Simulation summary

When Na$_{3}$FeP$_{2}$O$_{8}$ (C2/c) is calculated with r2SCAN+U, the elastic stiffness constant C$_{46}$ is -7.3 GPa.
When Ca$_{3}$SeO$_{6}$ (P2$_{1}$/c) is calculated with DFT-r2SCAN, the elastic stiffness constant C$_{11}$ is 223 GPa, the elastic stiffness constant C$_{12}$ is 109 GPa, the elastic stiffness constant C$_{13}$ is 75.1 GPa, the elastic stiffness constant C$_{22}$ is 227 GPa, the elastic stiffness constant C$_{23}$ is 68.8 GPa and the elastic stiffness constant C$_{33}$ is 249 GPa.
We ran DFT-r2SCAN on CaSrSi$_{2}$ (Amm2) and found that its elastic stiffness constant C$_{11}$ is 112 GPa, its elastic stiffness constant C$_{12}$ is 28.4 GPa, its elastic stiffness constant C$_{13}$ is 24.7 GPa, its elastic stiffness constant C$_{22}$ is 96.2 GPa, its elastic stiffness constant C$_{23}$ is 31.8 GPa and its elastic stiffness constant C$_{33}$ is 80.2 GPa.
We ran DFT-r2SCAN on Ba3Zr2TiO9 (P-3m1) and found that its elastic stiffness constant C$_{11}$ is 307 GPa, its elastic stiffness constant C$_{12}$ is 98.8 GPa, its elastic stiffness constant C$_{13}$ is 101 GPa, its elastic stiffness constant C$_{33}$ is 303 GPa, its elastic stiffness constant C$_{44}$ is 107 GPa and its elastic stiffness constant C$_{14}$ is -4.0 GPa.
When KBrO$_{3}$ (R3m) is calculated with DFT-r2SCAN, the elastic stiffness constant C$_{11}$ is 49.4 GPa, the elastic stiffness constant C$_{12}$ is 14.7 GPa, the elastic stiffness constant C$_{13}$ is 15.6 GPa, the elastic stiffness constant C$_{33}$ is 23.8 GPa, the elastic stiffness constant C$_{44}$ is 17.9 GPa and the elastic stiffness constant C$_{14}$ is 0.2 GPa.
When BiNdBa$_{2}$O$_{6}$ (C2/m) is calculated with DFT-r2SCAN, the elastic stiffness constant C$_{11}$ is 205 GPa, the elastic stiffness constant C$_{12}$ is 64.4 GPa, the elastic stiffness constant C$_{13}$ is 89.1 GPa, the elastic stiffness constant C$_{22}$ is 197 GPa, the elastic stiffness constant C$_{23}$ is 90.3 GPa and the elastic stiffness constant C$_{33}$ is 197 GPa.
We ran r2SCAN+rVV10 on La4P3 (I-43d) and found that its elastic stiffness constant C$_{11}$ is 137 GPa, its elastic stiffness constant C$_{12}$ is 40.9 GPa and its elastic stiffness constant C$_{44}$ is 31.4 GPa.
We ran DFT-r2SCAN on AuCu$_{3}$Y$_{4}$ (Pmm2) and found that its elastic stiffness constant C$_{11}$ is 87.9 GPa, its elastic stiffness constant C$_{12}$ is 57.0 GPa, its elastic stiffness constant C$_{13}$ is 68.6 GPa, its elastic stiffness constant C$_{22}$ is 114 GPa, its elastic stiffness constant C$_{23}$ is 62.9 GPa and its elastic stiffness constant C$_{33}$ is 101 GPa.
When Al$_{2}$Ta (Pnma) is calculated with DFT-r2SCAN, the elastic stiffness constant C$_{11}$ is 285 GPa, the elastic stiffness constant C$_{12}$ is 121 GPa, the elastic stiffness constant C$_{13}$ is 62.8 GPa, the elastic stiffness constant C$_{22}$ is 240 GPa, the elastic stiffness constant C$_{23}$ is 90.4 GPa and the elastic stiffness constant C$_{33}$ is 277 GPa.
We ran DFT-r2SCAN on Cu$_{2}$Gd$_{4}$O (I4/mmm) and found that its elastic stiffness constant C$_{11}$ is 114 GPa, its elastic stiffness constant C$_{12}$ is 59.0 GPa, its elastic stiffness constant C$_{13}$ is 52.9 GPa, its elastic stiffness constant C$_{33}$ is 98.3 GPa, its elastic stiffness constant C$_{44}$ is 21.1 GPa and its elastic stiffness constant C$_{66}$ is 39.1 GPa.
We ran DFT-r2SCAN on Ba$_{2}$ZnScB$_{3}$O$_{9}$ (P$\bar{1}$) and found that its elastic stiffness constant C$_{45}$ is 7.6 GPa, its elastic stiffness constant C$_{46}$ is 3.3 GPa and its elastic stiffness constant C$_{56}$ is 3.7 GPa.
When SrMg4Ag (Pmma) is calculated with DFT-r2SCAN, the elastic stiffness constant C$_{11}$ is 49.6 GPa, the elastic stiffness constant C$_{12}$ is 30.7 GPa, the elastic stiffness constant C$_{13}$ is 24.4 GPa, the elastic stiffness constant C$_{22}$ is 54.0 GPa, the elastic stiffness constant C$_{23}$ is 24.0 GPa and the elastic stiffness constant C$_{33}$ is 55.6 GPa.
When Zr$_{6}$ON$_{2}$ (Pnnm) is calculated with DFT-r2SCAN, the elastic stiffness constant C$_{44}$ is 96.1 GPa, the elastic stiffness constant C$_{55}$ is 83.9 GPa and the elastic stiffness constant C$_{66}$ is 80.2 GPa.
We ran DFT-r2SCAN on RuNi$_{4}$Y$_{2}$Ge$_{3}$ (P$\bar{4}$m2) and found that its elastic stiffness constant C$_{11}$ is 211 GPa, its elastic stiffness constant C$_{12}$ is 83.6 GPa, its elastic stiffness constant C$_{13}$ is 123 GPa, its elastic stiffness constant C$_{33}$ is 200 GPa, its elastic stiffness constant C$_{44}$ is 62.3 GPa and its elastic stiffness constant C$_{66}$ is 50.1 GPa.
We ran r2SCAN+U on Fe$_{4}$DyBaO$_{7}$ (P2$_{1}$) and found that its elastic stiffness constant C$_{11}$ is 151 GPa, its elastic stiffness constant C$_{12}$ is 107 GPa, its elastic stiffness constant C$_{13}$ is 79.4 GPa, its elastic stiffness constant C$_{22}$ is 185 GPa, its elastic stiffness constant C$_{23}$ is 103 GPa and its elastic stiffness constant C$_{33}$ is 166 GPa.
We ran DFT-r2SCAN on Al$_{3}$CoSc$_{3}$Si$_{2}$ (P$\bar{6}$2m) and found that its elastic stiffness constant C$_{11}$ is 221 GPa, its elastic stiffness constant C$_{12}$ is 53.3 GPa, its elastic stiffness constant C$_{13}$ is 67.7 GPa, its elastic stiffness constant C$_{33}$ is 214 GPa and its elastic stiffness constant C$_{44}$ is 114 GPa.